Relaxed structures from a DFT study of a Ga vacancy near the interface of SiO2 on GaN(1-100)

They can include metastable forms and reference structures, such as a clean host or a free molecule. Learned potentials proposed many of the starting structures, and made any amorphous part.

A periodic cell (Ga79H4N80O70Si35, charge +3), relaxed in r2SCAN:
268
Lattice="12.7344 0 0 0 10.3688 0 -0.7418 0.9081 25.2844" pbc="T T T"
Ga 10.439 2.715 0.185
N 10.807 4.579 0.188
Ga 1.866 3.021 0.342
N 1.501 4.884 0.387
Ga 12.475 5.712 0.508
N 7.728 4.66 0.643
N 4.582 4.906 0.64
Ga 10.885 7.931 0.632
Ga 1.514 8.077 0.56
Ga 7.725 8.07 0.639
N 10.835 9.869 0.629
N 1.478 10.088 0.576
Ga 4.694 2.967 0.837
Ga 4.594 8.127 0.781
N 7.715 10.046 0.845
N 4.633 10.085 0.772
Ga 7.715 2.76 0.961
Ga 9.34 5.371 1.522
N 12.578 7.397 1.506
Ga 12.532 10.182 1.497
N 3.004 2.303 1.629
Ga 6.197 5.498 1.644
Ga 3.013 5.579 1.619
N 9.342 7.31 1.567
Ga 9.334 0.225 1.734
Ga 3.015 0.334 1.687
N 9.441 2.166 1.687
N 6.185 7.432 1.662
N 2.959 7.495 1.673
Ga 6.166 0.28 1.823
N 6.144 2.224 1.826
N 12.57 3.421 3.17
N 2.989 4.838 3.401
N 9.378 4.775 3.371
Ga 12.56 7.93 3.432
N 12.548 9.928 3.354
Ga 9.453 2.811 3.534
Ga 2.955 2.869 3.525
N 12.561 4.521 3.481
N 6.179 4.822 3.453
Ga 6.183 8.035 3.531
Ga 9.355 7.99 3.451
Ga 2.983 8.092 3.517
N 9.372 9.925 3.497
N 2.985 10.026 3.466
Ga 6.184 2.869 3.626
N 6.169 9.976 3.583
Ga 1.369 0.318 4.377
Ga 10.979 0.268 4.392
N 10.922 2.149 4.448
N 1.453 2.203 4.408
N 4.567 2.233 4.42
N 7.805 2.204 4.409
Ga 7.763 5.43 4.399
Ga 4.608 5.464 4.412
N 10.974 7.349 4.358
N 1.39 7.387 4.403
N 4.562 7.406 4.406
N 7.788 7.37 4.394
Ga 7.793 0.248 4.46
Ga 4.562 0.282 4.464
Ga 1.606 5.508 4.522
Ga 10.754 5.471 4.495
Ga 1.376 2.803 6.213
Ga 10.967 2.786 6.231
N 1.391 4.782 6.229
N 4.575 4.799 6.217
N 7.785 4.781 6.21
N 10.954 4.769 6.219
N 1.381 9.977 6.191
N 10.975 9.95 6.206
Ga 4.565 2.837 6.279
Ga 7.799 2.818 6.274
Ga 1.387 8.047 6.295
Ga 4.568 8.03 6.284
Ga 7.779 8.015 6.27
Ga 10.978 8.022 6.271
N 4.561 9.976 6.253
N 7.779 9.962 6.257
N 6.182 2.195 7.142
N 9.384 7.36 7.142
N -0.194 2.186 7.162
N 2.975 2.197 7.154
N 9.371 2.186 7.193
Ga -0.199 5.425 7.186
Ga 2.999 5.431 7.197
Ga 6.184 5.423 7.163
Ga 9.352 5.411 7.202
N -0.181 7.37 7.195
N 2.974 7.382 7.191
N 6.169 7.373 7.151
Ga -0.189 10.604 7.173
Ga 2.964 10.617 7.174
Ga 6.168 10.607 7.171
Ga 9.383 10.604 7.169
Ga -0.209 2.817 9.002
Ga 2.976 2.818 8.991
Ga 6.18 2.823 9.001
Ga 9.356 2.812 9.044
N -0.207 4.777 8.993
N 2.973 4.779 8.987
N 6.181 4.778 8.978
N 9.364 4.766 9.004
Ga 6.157 8.006 9.02
Ga 9.385 8.005 9.005
N -0.19 9.951 8.986
N 2.968 9.958 8.983
N 6.158 9.953 8.973
N 9.369 9.955 8.981
Ga -0.164 8.008 9.085
Ga 2.972 8.018 9.082
N 1.384 2.16 9.867
N 4.583 2.168 9.867
N 10.948 2.182 9.946
Ga 1.382 5.44 9.932
Ga 4.579 5.426 9.9
Ga 7.773 5.389 9.95
N 7.777 7.341 9.853
N 10.965 7.348 9.946
Ga 4.564 10.578 9.922
Ga 7.751 10.607 9.886
Ga 10.959 10.593 9.924
N 7.75 2.191 9.95
Ga 10.943 5.395 9.971
N 4.566 7.375 9.979
Ga 1.393 10.566 9.955
N 1.416 7.383 10.078
Ga 1.387 2.846 11.656
Ga 4.562 2.821 11.68
N 1.368 4.808 11.726
N 4.572 4.779 11.686
Ga 7.78 8.012 11.655
N 4.54 9.936 11.73
N 10.958 9.931 11.727
N 7.732 9.955 11.675
Ga 7.719 2.81 11.826
Ga 10.952 2.825 11.798
N 7.784 4.751 11.784
N 10.916 4.772 11.804
Ga 10.967 7.983 11.784
N 1.396 9.911 11.767
Ga 4.583 8.004 11.868
Ga 1.426 7.995 12.045
N 2.959 2.203 12.532
N -0.153 2.124 12.625
N 9.344 2.124 12.647
N 6.258 7.309 12.614
N 9.329 7.392 12.647
Ga 9.335 10.56 12.608
N 6.098 2.114 12.724
Ga 2.992 5.389 12.666
Ga 6.156 5.354 12.67
Ga -0.194 10.525 12.708
Ga 6.144 10.522 12.679
Ga 2.972 10.594 12.737
Ga -0.207 5.346 12.765
Ga 9.338 5.412 12.796
N -0.233 7.298 12.904
N 3.105 7.341 13.122
H 9.367 2.409 13.629
Si 2.903 2.843 14.181
O 2.891 4.43 14.166
O 6.006 4.38 14.192
O 6.097 9.51 14.196
O 9.178 9.742 14.198
H 2.899 10.244 14.209
Si 0.044 2.74 14.262
Si 5.767 2.809 14.335
O -0.199 4.321 14.267
Si 6.38 7.938 14.268
Si 9.227 8.146 14.263
O -0.224 9.587 14.275
O 9.37 4.919 14.544
Si 12.158 8.045 14.514
O 1.515 2.284 14.804
O 4.283 2.33 14.831
Si 3.638 7.437 14.915
O 7.839 7.565 14.894
O 10.616 7.701 14.936
O 5.218 7.045 14.953
O 11.662 1.896 15.066
O 6.686 2.106 15.428
O 0.188 7.347 15.746
O 3.679 8.876 15.707
O 2.874 6.401 15.89
Si 9.287 4.65 16.123
Si 11.324 2.267 16.595
O 10.305 3.483 16.583
O 7.847 4.091 16.581
Si 7.219 2.645 16.849
O 9.584 5.881 17.124
O 8.158 1.399 17.211
O -0.055 2.737 17.327
Si 3.887 9.137 17.306
O 10.735 0.987 17.385
Si 0.093 7.558 17.361
Si 2.777 6.39 17.519
O 0.387 9.138 17.568
O 2.792 10.274 17.684
O 1.229 6.566 17.958
O 3.61 7.694 18.017
O 5.284 9.606 18.013
O 6.205 2.892 18.072
Si 9.336 1.016 18.191
O 3.393 5.08 18.245
O 11.456 7.268 18.152
Si 10.084 6.506 18.509
Si 1.414 9.971 18.474
Si 0.373 2.479 18.855
O 9.092 9.966 18.853
O 0.774 0.939 19.071
O 8.904 7.444 19.095
O 1.567 3.461 19.18
O 9.393 2.164 19.338
O 4.07 2.743 19.425
Si 3.043 3.981 19.387
Si 5.66 2.51 19.527
Si 5.623 9.81 19.604
O 1.78 9.006 19.704
O 10.372 5.491 19.781
Si 8.541 8.822 19.818
O 6.004 0.985 19.898
O 11.919 2.834 19.883
O 6.939 8.948 20.054
Si 10.521 2.336 20.471
O 4.314 9.476 20.534
O 6.293 3.41 20.748
Si 2.89 8.751 20.815
O 3.085 4.596 20.887
O 3.172 7.183 20.938
O 8.07 5.349 21.044
Si 9.658 5.038 21.148
O 10.742 0.899 21.173
O 9.417 8.945 21.221
O 5.396 5.842 21.267
O 9.957 3.48 21.472
Si 6.616 4.798 21.486
Si 3.792 5.859 21.54
O 12.07 8.943 21.75
Si 10.672 9.791 21.793
O 2.083 9.185 22.165
O 10.249 5.783 22.529
Si 0.589 9.276 22.745
O 6.735 4.732 23.137
O 0.267 10.852 23.127
O 3.411 5.808 23.151
O 10.499 10.11 23.402
O 2.611 1.049 23.822
O 8.247 11.075 23.759
O 5.468 0.909 23.855
Si 9.774 6.404 23.914
O 8.219 6.781 23.875
O 5.6 6.884 24.107
O 0.542 8.413 24.141
Si 9.795 0.912 24.219
Si 1.057 1.316 24.212
Si 6.876 5.932 24.188
O 10.308 2.453 24.27
O 0.612 2.872 24.315
Si 4.015 6.678 24.351
H 7.02 8.813 24.412
Si 6.928 1.27 24.501
Si 4.039 1.426 24.468
O 4.071 3.027 24.54
O 10.66 7.666 24.463
O 3.441 8.154 24.525
O 7.239 2.835 24.661
H 1.044 6.14 24.742

A periodic cell (Ga79H4N80O70Si35, charge +2, net moment 1 μB), relaxed in r2SCAN:
268
Lattice="12.7344 0 0 0 10.3688 0 -0.7418 0.9081 25.2844" pbc="T T T"
N 10.861 4.593 0.291
Ga 10.979 2.648 0.506
N 1.392 4.714 0.523
N 4.554 4.864 0.631
Ga 12.489 5.724 0.568
Ga 10.936 8.007 0.646
Ga 1.453 8.129 0.599
N 10.863 9.932 0.63
N 1.487 10.086 0.574
Ga 1.277 2.721 0.705
N 7.735 4.651 0.667
Ga 7.73 8.049 0.671
Ga 4.571 2.909 0.789
Ga 4.563 8.08 0.796
N 4.63 10.038 0.808
Ga 7.754 2.737 0.907
N 7.718 10.02 0.885
Ga 12.547 0.353 1.435
Ga 9.365 5.384 1.505
N 12.571 7.396 1.532
Ga 6.169 5.45 1.635
Ga 2.931 5.491 1.569
N 9.37 7.338 1.581
Ga 9.357 0.241 1.71
Ga 3.003 0.298 1.69
N 2.928 2.25 1.673
N 9.479 2.184 1.699
N 2.922 7.432 1.667
N 6.172 7.393 1.675
Ga 6.16 0.296 1.818
N 6.13 2.24 1.807
N 12.569 10.008 3.309
N 2.947 4.811 3.409
N 9.334 4.828 3.388
Ga 9.371 8.006 3.446
Ga 12.552 7.989 3.383
Ga 2.982 2.859 3.492
Ga 9.378 2.902 3.467
N 6.152 4.821 3.476
Ga 2.95 8.014 3.501
Ga 6.165 8.029 3.514
N 2.986 9.968 3.486
N 9.41 9.985 3.518
Ga 6.177 2.87 3.591
N 6.176 9.979 3.592
N 12.27 3.057 3.898
N 12.348 4.311 3.855
Ga 11.052 0.267 4.34
Ga 1.382 0.233 4.374
Ga 7.798 0.252 4.448
N 4.57 2.217 4.44
N 7.841 2.219 4.424
N 11.121 2.392 4.361
Ga 1.419 5.376 4.423
Ga 4.552 5.454 4.398
Ga 7.74 5.466 4.389
N 1.337 7.326 4.394
N 4.549 7.395 4.415
N 7.784 7.407 4.398
N 10.98 7.365 4.364
Ga 4.558 0.257 4.455
N 1.552 2.135 4.535
Ga 10.818 5.442 4.463
N 1.363 4.795 6.247
N 4.553 4.803 6.226
N 7.762 4.816 6.219
Ga 10.966 8.046 6.233
N 1.374 9.957 6.208
N 10.973 10.02 6.176
Ga 1.39 2.843 6.306
Ga 4.562 2.846 6.275
Ga 7.774 2.862 6.268
N 10.903 4.829 6.286
Ga 1.372 8.009 6.261
Ga 4.552 8.03 6.271
Ga 7.76 8.04 6.259
N 4.556 9.979 6.263
N 7.771 9.989 6.261
Ga 10.945 2.904 6.361
N 9.372 7.414 7.146
N -0.212 2.204 7.177
N 2.983 2.195 7.182
N 6.179 2.212 7.151
N 9.361 2.209 7.174
Ga 2.974 5.444 7.178
Ga 6.157 5.442 7.158
Ga 9.315 5.467 7.214
Ga 12.517 5.462 7.201
N -0.205 7.404 7.204
N 2.959 7.39 7.197
N 6.156 7.392 7.157
Ga -0.189 10.612 7.17
Ga 2.96 10.606 7.174
Ga 6.159 10.623 7.167
Ga 9.372 10.62 7.156
Ga -0.216 2.845 9.028
Ga 2.978 2.84 9.008
Ga 6.17 2.849 9.001
N -0.221 4.801 9.012
N 2.959 4.798 8.989
N 6.168 4.802 8.986
N 9.341 4.796 9.019
Ga 6.144 8.026 9.015
Ga 9.374 8.037 9.003
N -0.202 9.977 8.991
N 2.96 9.973 8.994
N 6.151 9.975 8.977
N 9.363 9.99 8.978
Ga 9.339 2.847 9.052
Ga -0.176 8.032 9.082
Ga 2.959 8.031 9.075
N 1.378 2.18 9.874
N 4.581 2.187 9.879
Ga 4.564 5.447 9.899
Ga 1.375 5.462 9.937
N 7.767 7.369 9.857
Ga 4.557 10.595 9.923
Ga 7.741 10.63 9.884
Ga 10.949 10.619 9.926
N 7.742 2.216 9.953
N 10.932 2.21 9.951
Ga 7.755 5.417 9.961
Ga 10.926 5.424 9.978
N 4.554 7.396 9.982
N 10.952 7.377 9.952
Ga 1.386 10.583 9.956
N 1.402 7.406 10.083
Ga 4.557 2.845 11.687
Ga 1.38 2.87 11.663
N 1.36 4.832 11.733
N 4.562 4.803 11.692
Ga 7.772 8.037 11.657
N 4.533 9.958 11.734
N 7.725 9.981 11.675
N 10.948 9.956 11.73
Ga 7.709 2.835 11.832
Ga 10.94 2.853 11.805
N 7.776 4.776 11.8
N 10.905 4.798 11.813
Ga 10.957 8.007 11.789
N 1.386 9.933 11.77
Ga 4.574 8.025 11.866
Ga 1.416 8.015 12.044
N 2.953 2.223 12.533
N -0.164 2.148 12.624
N 6.25 7.333 12.616
Ga 9.326 10.584 12.61
N 6.092 2.137 12.731
N 9.334 2.148 12.653
Ga 2.983 5.413 12.674
Ga 6.144 5.378 12.678
N 9.319 7.418 12.653
Ga -0.203 10.548 12.711
Ga 6.136 10.545 12.68
Ga 2.964 10.613 12.738
Ga -0.216 5.37 12.772
Ga 9.333 5.438 12.815
N -0.244 7.322 12.911
N 3.097 7.366 13.121
H 9.357 2.429 13.637
Si 2.894 2.86 14.182
O 2.882 4.447 14.17
O 5.994 4.401 14.199
O 6.093 9.534 14.198
O 9.165 9.769 14.2
H 2.891 10.264 14.21
Si 0.033 2.759 14.263
Si 5.758 2.829 14.344
O -0.2 4.34 14.27
Si 6.372 7.961 14.269
Si 9.218 8.173 14.268
O -0.231 9.611 14.278
Si 12.15 8.069 14.524
O 9.414 4.963 14.567
O 1.505 2.296 14.797
O 4.272 2.347 14.833
Si 3.631 7.467 14.916
O 7.83 7.589 14.897
O 10.606 7.734 14.943
O 5.21 7.066 14.951
O 11.646 1.913 15.059
O 6.673 2.123 15.435
O 3.683 8.903 15.707
O 0.176 7.368 15.754
O 2.858 6.428 15.876
Si 9.321 4.673 16.146
Si 11.343 2.273 16.602
O 10.345 3.51 16.604
O 7.873 4.101 16.551
Si 7.248 2.659 16.843
O 8.209 1.419 17.162
O 9.595 5.886 17.172
O -0.007 2.716 17.293
Si 3.891 9.154 17.313
O 10.758 0.996 17.398
Si 0.093 7.578 17.374
Si 2.776 6.402 17.51
O 0.397 9.156 17.57
O 2.795 10.289 17.687
O 1.229 6.577 17.952
O 3.615 7.702 18.001
O 5.287 9.616 18.022
O 6.266 2.904 18.087
Si 9.347 1.024 18.189
O 3.401 5.085 18.206
O 11.46 7.291 18.167
Si 1.424 9.98 18.49
Si 10.096 6.523 18.558
Si 0.397 2.488 18.838
O 9.059 9.973 18.825
O 0.788 0.95 19.084
O 8.911 7.462 19.122
O 1.595 3.466 19.157
O 9.391 2.173 19.332
O 4.104 2.758 19.383
Si 3.072 3.99 19.364
Si 5.691 2.522 19.535
Si 5.62 9.819 19.621
O 1.793 9.002 19.701
O 11.917 2.874 19.815
O 10.407 5.533 19.836
Si 8.542 8.847 19.837
O 6.015 0.992 19.896
O 6.935 8.955 20.065
Si 10.545 2.347 20.448
O 4.304 9.498 20.539
O 6.316 3.414 20.755
Si 2.89 8.743 20.831
O 3.126 4.607 20.854
O 3.22 7.182 20.902
O 10.808 0.898 21.094
O 8.106 5.339 21.06
Si 9.696 5.044 21.203
O 9.419 9.003 21.223
O 5.435 5.842 21.256
O 10 3.478 21.463
Si 6.649 4.797 21.507
Si 3.83 5.863 21.53
O 12.061 8.947 21.783
Si 10.688 9.831 21.808
O 2.066 9.13 22.17
O 10.274 5.76 22.593
Si 0.583 9.277 22.785
O 6.76 4.727 23.146
O 3.438 5.801 23.123
O 0.297 10.865 23.121
O 10.497 10.215 23.386
O 2.643 0.931 23.808
O 8.22 11.046 23.786
O 8.247 6.746 23.923
O 5.446 11.117 23.876
Si 9.807 6.375 23.992
O 5.604 6.848 24.126
Si 9.761 0.987 24.234
Si 1.111 1.321 24.213
Si 6.893 5.912 24.216
O 0.53 8.43 24.179
O 10.157 2.546 24.262
O 0.792 2.884 24.341
Si 4.012 6.647 24.355
H 7.013 8.776 24.448
Si 6.884 1.202 24.517
Si 4.042 1.335 24.479
O 4.094 2.93 24.541
O 10.651 7.685 24.49
O 3.455 8.13 24.521
O 7.03 2.773 24.639
H 0.957 5.705 24.828

A periodic cell (Ga79H4N80O70Si35, charge +2, net moment 1 μB), relaxed in r2SCAN:
268
Lattice="12.7344 0 0 0 10.3688 0 -0.7418 0.9081 25.2844" pbc="T T T"
N 10.866 4.588 0.286
Ga 10.957 2.641 0.503
N 1.396 4.724 0.526
N 4.554 4.872 0.627
Ga 12.493 5.734 0.552
Ga 10.931 8.004 0.649
Ga 1.45 8.143 0.601
N 10.852 9.927 0.628
N 1.477 10.099 0.576
Ga 1.271 2.726 0.699
N 7.736 4.648 0.663
Ga 7.731 8.046 0.663
Ga 4.569 2.916 0.776
Ga 4.566 8.09 0.787
N 4.62 10.047 0.802
Ga 7.747 2.731 0.902
N 7.705 10.015 0.874
Ga 12.53 0.354 1.444
Ga 9.372 5.365 1.503
N 12.572 7.398 1.534
Ga 2.938 5.511 1.562
Ga 6.175 5.453 1.625
N 9.368 7.321 1.576
Ga 9.342 0.234 1.708
Ga 2.998 0.319 1.683
N 9.458 2.175 1.684
N 2.925 2.27 1.668
N 6.171 7.396 1.669
N 2.924 7.451 1.667
Ga 6.153 0.297 1.812
N 6.116 2.242 1.797
N 12.544 10.012 3.315
N 2.973 4.836 3.41
N 9.371 4.793 3.385
Ga 9.357 8 3.433
Ga 12.55 8.01 3.381
Ga 9.397 2.834 3.491
Ga 2.996 2.879 3.486
N 6.167 4.82 3.464
Ga 6.173 8.031 3.509
Ga 2.972 8.063 3.491
N 9.374 9.947 3.504
N 2.976 10.006 3.484
Ga 6.17 2.867 3.582
N 6.161 9.977 3.586
N 12.517 3.238 3.658
N 12.49 4.392 3.745
Ga 7.785 0.249 4.444
Ga 1.353 0.257 4.362
Ga 10.993 0.263 4.361
N 4.561 2.229 4.439
N 7.793 2.211 4.418
Ga 7.755 5.444 4.383
Ga 4.593 5.469 4.397
N 1.362 7.402 4.404
N 4.554 7.409 4.413
N 7.785 7.386 4.396
N 10.982 7.378 4.363
Ga 4.555 0.271 4.454
N 1.535 2.179 4.504
N 10.892 2.196 4.473
Ga 1.579 5.516 4.501
Ga 10.766 5.489 4.483
N 1.38 4.812 6.244
N 4.564 4.814 6.223
N 7.774 4.803 6.214
N 10.933 4.807 6.244
Ga 10.969 8.046 6.249
N 1.372 9.994 6.204
N 10.967 9.988 6.201
Ga 7.778 2.843 6.263
Ga 10.941 2.844 6.283
Ga 1.377 2.856 6.299
Ga 4.568 2.856 6.273
Ga 4.561 8.041 6.271
Ga 7.768 8.032 6.255
Ga 1.377 8.054 6.281
N 4.554 9.989 6.261
N 7.77 9.981 6.259
N 9.376 7.392 7.146
N -0.21 2.214 7.176
N 2.977 2.211 7.167
N 6.175 2.213 7.153
N 9.353 2.207 7.194
Ga 6.175 5.443 7.158
Ga 9.333 5.444 7.202
Ga 2.996 5.457 7.195
Ga 12.519 5.462 7.193
N -0.193 7.403 7.204
N 2.964 7.404 7.197
N 6.161 7.393 7.156
Ga -0.2 10.624 7.171
Ga 2.961 10.623 7.172
Ga 6.162 10.623 7.166
Ga 9.37 10.62 7.16
Ga -0.222 2.846 9.019
Ga 2.975 2.844 9.004
Ga 6.174 2.848 9
Ga 9.342 2.841 9.048
N -0.216 4.804 9.004
N 2.965 4.802 8.993
N 6.174 4.803 8.984
N 9.352 4.793 9.012
Ga 6.15 8.027 9.014
Ga 9.376 8.031 9
N -0.199 9.98 8.991
N 2.96 9.982 8.99
N 6.151 9.976 8.977
N 9.361 9.983 8.983
Ga -0.174 8.035 9.084
Ga 2.964 8.04 9.079
N 1.377 2.186 9.871
N 4.579 2.19 9.874
Ga 1.375 5.466 9.935
Ga 4.573 5.45 9.901
N 7.77 7.367 9.857
Ga 4.559 10.599 9.922
Ga 7.742 10.63 9.885
Ga 10.949 10.617 9.926
N 7.741 2.216 9.957
N 10.934 2.208 9.953
Ga 7.764 5.415 9.955
Ga 10.931 5.423 9.975
N 4.559 7.399 9.981
N 10.956 7.376 9.951
Ga 1.385 10.589 9.955
N 1.407 7.409 10.082
Ga 4.558 2.847 11.684
Ga 1.381 2.872 11.66
N 1.362 4.834 11.73
N 4.566 4.804 11.691
Ga 7.775 8.037 11.656
N 4.534 9.96 11.732
N 7.726 9.981 11.677
N 10.95 9.956 11.731
Ga 7.712 2.836 11.831
Ga 10.942 2.852 11.803
N 7.78 4.777 11.796
N 10.908 4.798 11.81
Ga 10.959 8.008 11.788
N 1.388 9.936 11.769
Ga 4.577 8.028 11.866
Ga 1.418 8.018 12.044
N 2.954 2.226 12.532
N -0.161 2.149 12.623
N 6.253 7.334 12.615
Ga 9.327 10.585 12.61
N 6.092 2.138 12.729
N 9.336 2.149 12.654
Ga 2.986 5.415 12.671
Ga 6.149 5.379 12.675
N 9.322 7.418 12.652
Ga -0.201 10.55 12.711
Ga 6.138 10.546 12.68
Ga 2.965 10.616 12.737
Ga -0.213 5.37 12.77
Ga 9.335 5.438 12.811
N -0.241 7.323 12.909
N 3.099 7.368 13.12
H 9.36 2.43 13.637
Si 2.895 2.863 14.181
O 5.997 4.403 14.197
O 2.883 4.45 14.167
O 6.093 9.534 14.197
O 9.168 9.769 14.2
H 2.893 10.268 14.21
Si 0.035 2.76 14.262
Si 5.76 2.831 14.342
O -0.2 4.341 14.268
Si 6.374 7.962 14.269
Si 9.22 8.173 14.267
O -0.227 9.611 14.278
Si 12.153 8.069 14.522
O 9.406 4.963 14.563
O 1.507 2.3 14.798
O 4.274 2.351 14.832
Si 3.633 7.467 14.915
O 7.832 7.59 14.897
O 10.608 7.733 14.942
O 5.212 7.067 14.951
O 11.65 1.911 15.057
O 6.677 2.126 15.431
O 3.683 8.904 15.706
O 0.178 7.367 15.752
O 2.86 6.428 15.876
Si 9.316 4.672 16.142
Si 11.338 2.27 16.598
O 10.335 3.502 16.593
O 7.868 4.105 16.555
Si 7.244 2.66 16.843
O 8.201 1.42 17.167
O 9.599 5.884 17.167
O -0.019 2.721 17.297
Si 3.89 9.155 17.312
O 10.752 0.992 17.39
Si 0.094 7.577 17.371
Si 2.777 6.403 17.509
O 0.398 9.155 17.567
O 2.794 10.291 17.685
O 1.23 6.576 17.951
O 3.614 7.704 18.001
O 5.285 9.618 18.021
O 6.254 2.903 18.081
Si 9.345 1.024 18.188
O 3.402 5.086 18.207
O 11.46 7.291 18.164
Si 1.422 9.981 18.487
Si 10.096 6.523 18.553
Si 0.393 2.489 18.838
O 9.058 9.974 18.826
O 0.783 0.95 19.078
O 1.595 3.465 19.149
O 8.909 7.462 19.114
O 9.396 2.176 19.327
O 4.101 2.76 19.391
Si 3.069 3.992 19.364
Si 5.689 2.524 19.533
Si 5.618 9.821 19.62
O 1.791 9.005 19.7
O 11.921 2.872 19.826
O 10.406 5.533 19.832
Si 8.539 8.845 19.833
O 6.015 0.994 19.895
O 6.932 8.954 20.062
Si 10.544 2.347 20.45
O 4.301 9.503 20.538
O 6.32 3.417 20.749
Si 2.887 8.748 20.831
O 3.116 4.613 20.853
O 3.219 7.188 20.903
O 10.799 0.897 21.098
O 8.105 5.346 21.055
Si 9.694 5.046 21.198
O 9.416 8.996 21.22
O 5.431 5.841 21.252
O 9.994 3.479 21.461
Si 6.649 4.8 21.502
Si 3.826 5.865 21.528
O 12.056 8.947 21.784
Si 10.681 9.828 21.808
O 2.06 9.136 22.169
O 10.275 5.761 22.588
Si 0.577 9.281 22.786
O 6.762 4.73 23.14
O 3.437 5.805 23.122
O 0.284 10.868 23.123
O 10.485 10.206 23.386
O 2.63 0.931 23.805
O 8.21 11.052 23.78
O 8.25 6.745 23.92
O 5.431 11.114 23.866
Si 9.808 6.372 23.989
O 5.606 6.849 24.123
Si 9.752 0.983 24.233
Si 1.099 1.327 24.212
Si 6.895 5.912 24.213
O 0.529 8.436 24.182
O 10.156 2.539 24.259
O 0.785 2.891 24.336
Si 4.013 6.653 24.351
H 7.02 8.772 24.439
Si 6.87 1.202 24.508
Si 4.03 1.339 24.47
O 4.074 2.935 24.527
O 10.654 7.682 24.488
O 3.455 8.135 24.516
O 6.998 2.773 24.629
H 0.964 5.709 24.833
